Simulation summary

We ran B2GP-PLYP-D3(BJ)//ωB97X-D3(BJ) on the gas-phase ion-pair formation e⁻ + Rh(MeCp)(C2H4)2 → Rh(C2H4)2⁺ + MeCp⁻ + e⁻ (remark: not checked against measurements; a ground state's spin is unsure) and found that its 0 K thermochemical threshold energy is 9.03 eV.
When the ion-pair channel e⁻ + Si(CF3)3(g) → Si(CF3)2⁺(g, rearranged) + CF3⁻(g) + e⁻ is calculated with ωB97M-V//ωB97X-D3(BJ) (remark: not checked against measurements), the 0 K thermochemical threshold energy is 8.28 eV.
When the B(NH3)⁺ + F + 2e⁻ channel in electron ionization of gaseous BF(NH3) is calculated with r²SCAN-D4//ωB97X-D3(BJ) (remark: not checked against measurements), the 0 K thermochemical threshold energy is 13.25 eV.
When the gas-phase dissociative electron attachment e⁻ + Hmmp → CH3OCH2C(CH3)OH + CH3⁻ (parent molecule: 1-methoxy-2-methyl-2-propanol) is calculated with r²SCAN-D4//ωB97X-D3(BJ) (remark: not checked against measurements), the 0 K thermochemical threshold energy is 3.33 eV.
When ion-pair dissociation of gaseous Pd(CO) into Pd⁻ and CO⁺ by electron impact is calculated with PBE0-D3(BJ)//ωB97X-D3(BJ) (remark: not checked against measurements), the 0 K thermochemical threshold energy is 15.37 eV.
When the gas-phase ion-pair formation e⁻ + ZnMe(OiPr) → Zn(OiPr)⁻ + CH3⁺ + e⁻ is calculated with PBE0-D3(BJ)//ωB97X-D3(BJ) (remark: not checked against measurements), the 0 K thermochemical threshold energy is 11.47 eV.
When the gas-phase ion-pair formation e⁻ + SnMe2(OH)2 → SnMe(OH)2⁺ + CH3⁻ + e⁻ is calculated with B2GP-PLYP-D3(BJ)//ωB97X-D3(BJ) (remark: not checked against measurements), the 0 K thermochemical threshold energy is 10.08 eV.
When ion-pair production in the gas phase (e + Ge(SiH3)4 → SiH3⁺ + Ge(SiH3)3⁻ + e) is calculated with PBE0-D3(BJ)//ωB97X-D3(BJ) (remark: not checked against measurements), the 0 K thermochemical threshold energy is 8.65 eV.
We ran CCSD(T)//ωB97X-D3(BJ) on electron-impact dissociative attachment of MoF2Cl3 gas forming MoF2Cl2 and Cl⁻ (remark: not checked against measurements; some of this molecule's thresholds have a large triples correction) and found that its 0 K thermochemical threshold energy is -1.24 eV.
We ran ωB97M-V//ωB97X-D3(BJ) on the gas-phase dissociative ionization e⁻ + BH2(NHtBu) → BH(NHtBu)⁺ + H + 2 e⁻ (remark: not checked against measurements) and found that its 0 K thermochemical threshold energy is 10.61 eV.
When the gas-phase dissociative ionization e⁻ + Mg(OH)(OtBu) → Mg(OH)⁺ + OtBu + 2 e⁻ is calculated with PBE0-D3(BJ)//ωB97X-D3(BJ) (remark: not checked against measurements), the 0 K thermochemical threshold energy is 11.40 eV.
We ran r²SCAN-D4//ωB97X-D3(BJ) on the gas-phase dissociative electron attachment e⁻ + AlMeCl → AlCl⁻ + CH3 (remark: not checked against measurements) and found that its 0 K thermochemical threshold energy is 1.28 eV.
We ran CCSD(T)//ωB97X-D3(BJ) on the gas-phase dissociative electron attachment e⁻ + Si(vinyl)Cl → SiCl⁻ + C2H3 (remark: not checked against measurements) and found that its 0 K thermochemical threshold energy is 2.36 eV.
We ran PBE0-D3(BJ)//ωB97X-D3(BJ) on the gas-phase dissociative ionization e⁻ + TaPhF4 → TaPhF3 + F⁺ + 2 e⁻ (remark: not checked against measurements) and found that its 0 K thermochemical threshold energy is 23.43 eV.
When the gas-phase dissociative electron attachment e⁻ + Mo(MeCp)(CO)2 → Mo(CO)2⁻ + MeCp is calculated with PBE0-D3(BJ)//ωB97X-D3(BJ) (remark: not checked against measurements), the 0 K thermochemical threshold energy is 3.00 eV.
When the gas-phase dissociative electron attachment e⁻ + ZnEt(nBu) → ZnEt + nBu⁻ is calculated with r²SCAN-D4//ωB97X-D3(BJ) (remark: not checked against measurements), the 0 K thermochemical threshold energy is 2.82 eV.
When ion-pair production in the gas phase (e + YCl2(SH) → YCl(SH)⁺ + Cl⁻ + e) is calculated with PBE0-D3(BJ)//ωB97X-D3(BJ) (remark: not checked against measurements), the 0 K thermochemical threshold energy is 8.11 eV.
When the gas-phase dissociative ionization e⁻ + MePO3H2 → PO(OH)2⁺ + CH3 + 2 e⁻ (parent molecule: methylphosphonic acid) is calculated with r²SCAN-D4//ωB97X-D3(BJ) (remark: not checked against measurements), the 0 K thermochemical threshold energy is 11.79 eV.
When the gas-phase dissociative electron attachment e⁻ + BMe(OH)2 → B(OH)2 + CH3⁻ is calculated with B2GP-PLYP-D3(BJ)//ωB97X-D3(BJ) (remark: not checked against measurements), the 0 K thermochemical threshold energy is 4.45 eV.
We ran PBE0-D3(BJ)//ωB97X-D3(BJ) on the gas-phase dissociative electron attachment e⁻ + tBuCHO → (CH3)3CCO + H⁻ (parent molecule: 2,2-dimethylpropanal) (remark: not checked against measurements) and found that its 0 K thermochemical threshold energy is 3.07 eV.
We ran ωB97M-V//ωB97X-D3(BJ) on the gas-phase dissociative ionization e⁻ + Zr(OMe)4(NH3) → Zr(OMe)3(NH3) + OCH3⁺ (rearranged) + 2 e⁻ (remark: not checked against measurements) and found that its 0 K thermochemical threshold energy is 11.99 eV.
We ran PBE0-D3(BJ)//ωB97X-D3(BJ) on Cl⁺ fragment ion production via e⁻ + B2Cl4 → BCl2BCl + Cl⁺ + 2e⁻ in the gas phase (parent molecule: diboron tetrachloride) (remark: not checked against measurements) and found that its 0 K thermochemical threshold energy is 17.62 eV.
We ran B2GP-PLYP-D3(BJ)//ωB97X-D3(BJ) on the gas-phase ion-pair formation e⁻ + GaMe2(NC4H8) → GaMe(NC4H8)⁺ + CH3⁻ + e⁻ (ligand: pyrrolidino) (remark: not checked against measurements) and found that its 0 K thermochemical threshold energy is 9.17 eV.
We ran r²SCAN-D4//ωB97X-D3(BJ) on the gas-phase dissociative ionization e⁻ + Zr(MeCp)(OMe) → Zr(MeCp)⁺ + OCH3 + 2 e⁻ (remark: not checked against measurements) and found that its 0 K thermochemical threshold energy is 10.34 eV.